Task: estimate the DFT (r2SCAN) result for Au5Zn in #12.
Answer: ⟨ε_2^inter⟩ (800–2500 nm) 21

Task: estimate the r2SCAN+rVV10 result for rutile-type calcium dibromide in #136.
Answer: energy separation between the two highest valence bands 0.25 eV

Q: What does hybrid DFT (HSE06) give for Os2Ge3 in #60?
A: The calculated direct band gap is 1.28 eV, the calculated SOC-corrected band gap is 1.18 eV and the calculated E_g^dir (with SOC) is 1.18 eV.

Q: What does r2SCAN+rVV10 give for NaMg4Bi3 in R-3m?
A: The electron DOS effective mass is 0.074 mₑ, the CB effective density of states at 300 K is 5e+17 cm^-3, the energy difference between the first and second conduction bands is 0.70 eV, the hole mass is 0.72 mₑ, the effective hole mass for density of states calculations is 1.3 mₑ and the N_V (300 K) is 3.6e+19 cm^-3.